First-principles data

| Formula | Case | Theory | Near-Fermi-level density of states (DOS, window half-width ≈ 0.2 eV) [states/eV per atom] | Strain energy per atom [meV per atom] | Uniaxial stress (+ tensile, − compressive) [GPa] |
|---|---|---|---|---|---|
| hexagonal close-packed metallic rhodium | ε_[0001] = +0.5%, uniaxial | r2SCAN | 1.632 | 0.424 | 1.501 |